With r²SCAN+rVV10, we obtain for the etch step XeF2(g) → 2 F (each on 1 Si) + Xe (near the surface, with no covalent bond to it) (XeF2 breaking its Xe-F bond) on adsorbate-free Si(100)-p(2×2) with tilted Si–Si dimers (1.18 nm² cell) (remark: its k-points omit Γ, so the gap may be too wide) a highest occupied level of the slab (before the step, relative to vacuum) of -5.35 eV and a lowest unoccupied level of the slab (before the step, relative to vacuum) of -4.90 eV.
With r²SCAN+rVV10, we obtain for the etch step (*O)3SiBr + H2O(g) → (*O)3Si(OH) + HBr(g) (H2O replacing Br) on α-cristobalite SiO2(101) slab terminated by 4.9 single Si–OH groups per nm² of surface (1.63 nm² cell) a highest occupied level of the slab (before the step, relative to vacuum) of -7.97 eV, a lowest unoccupied level of the slab (before the step, relative to vacuum) of -1.59 eV and a change in the cell's outward dipole (at the transition state, from the surface before the step) of 0.10 e Å.
Calculations on the etch step (*Ge)3GeH + HCl(g) → (*Ge)2GeHCl + *GeH (HCl breaking the Ge-Ge back bond) on H/Ge(111) at a coverage of one H on every top-layer Ge atom (1.25 nm² cell) with r²SCAN+rVV10 (remark: its k-points omit Γ, so the gap may be too wide) yield a highest occupied level of the slab (before the step, relative to vacuum) of -4.69 eV and a lowest unoccupied level of the slab (before the step, relative to vacuum) of -3.21 eV.
With r²SCAN+rVV10, we obtain for the etch step (*N)2(*NH)SiF + HF(g) + H2O(g) → (*N)2SiF2···*NH2 + H2O(g) (HF adding across the Si-N back bond (to *NH), with H2O as the proton's relay) on (0001) face of beta-Si3N4 bearing 6.0 fluorine atoms and 6.0 NH groups per square nanometer (1.50 nm² cell) (remark: one edge is a state of the slab's back) a highest occupied level of the slab (before the step, relative to vacuum) of -6.26 eV, a lowest unoccupied level of the slab (before the step, relative to vacuum) of -1.67 eV and a highest occupied level of the slab (after the step, with any gaseous product gone, relative to vacuum) of -6.47 eV.
Calculations on hydroxylated monoclinic HfO2 (-111) slab, 2.3 terminal OH and 2.3 bridging OH per nm², 3.1 OH per nm² replaced by Cl (1.31 nm² cell) with r²SCAN+rVV10 yield a highest occupied level of the slab (relative to vacuum) of -7.19 eV and a lowest unoccupied level of the slab (relative to vacuum) of -2.71 eV.
With r²SCAN+rVV10, we obtain for the etch step (*C)3SiH + CF3(g) → (*C)3Si• + CHF3(g) (CF3• taking H) on 4H-SiC(0001) with a monolayer of H (one on each outermost Si atom) (0.98 nm² cell) (remark: on the hexagonally stacked one of this polytype's two terraces) a highest occupied level of the slab (before the step, relative to vacuum) of -6.13 eV, a lowest unoccupied level of the slab (before the step, relative to vacuum) of -3.29 eV and a change in the cell's outward dipole (at the transition state, from the surface before the step) of -0.14 e Å.
Calculations on the etch step (*Ge)(*GeH)(*Si)Si(OH) + HF(g) → (*GeH)(*Si)SiF(OH) + *GeH (HF breaking the Si-Ge back bond) on slab of Si0.5Ge0.5(100) with OH and H bonded to the Si and Ge atoms of each dimer, respectively, on alternating sides of the row (at the Si that starts bonded to O at 1.66, Si at 2.36, Ge at 2.39 and Ge at 2.47 Å, whose 2.39 Å bond breaks, 1.22 nm² cell) with r²SCAN+rVV10 (remark: its k-points omit Γ, so the gap may be too wide; one random arrangement of the alloy) yield a highest occupied level of the slab (before the step, relative to vacuum) of -4.72 eV and a lowest unoccupied level of the slab (before the step, relative to vacuum) of -3.24 eV.
Calculations on the reaction O-H* + HfCl4 → O-HfCl3* + HCl (first ligand exchange) on hydroxylated α-Al2O3(0001), with 5.1 terminal OH and 5.1 bridging OH per nm² (1.37 nm² cell) with r²SCAN+rVV10 yield a highest occupied level of the slab (before the step, relative to vacuum) of -7.48 eV, a lowest unoccupied level of the slab (before the step, relative to vacuum) of -1.76 eV and a change in the cell's outward dipole (at the transition state, from the surface before the step) of -0.20 e Å.
Calculations on a full inhibitor layer of butanal (bound by butanal → C4H8O*) on amorphous MoO3 with 4.1 × 10¹⁴ OH/cm² (model of Mo native oxide) (1.46 nm² cell, 4.8 molecules per nm²) with r²SCAN+rVV10 (remark: one patch of a glass that a learned potential made; some protons have moved; this layer may not form) yield a highest occupied level of the slab (relative to vacuum) of -6.29 eV and a lowest unoccupied level of the slab (relative to vacuum) of -4.36 eV.
With HSE06-D3(BJ)//r²SCAN+rVV10, we obtain for GaN(0001), with three F for every four top Ga atoms (1.40 nm² cell) (remark: the polar slab has an unscreened field) a highest occupied level of the slab (relative to vacuum) of -8.77 eV and a lowest unoccupied level of the slab (relative to vacuum) of -5.46 eV.